r²SCAN predicts that Ti2AlB2N2 (space group R-3m) has an average volume per atom of 9 Å³ per atom.
r²SCAN predicts that Li2NiGeO4 (space group P4_122) has an average volume per atom of 9 Å³ per atom.
r²SCAN predicts that In2GeAs (space group P-4m2) has an average volume per atom of 29 Å³ per atom.
HSE gives KLa2Ga3GeAs4O2 (space group P2_1/m) an average volume per atom of 23 Å³ per atom.